Simulation summary

When the (10-1) surface of TaSb2 in C2/m (ending in Sb over Sb and Ta) is calculated with r2SCAN, the specific surface energy is 0.89 J/m2.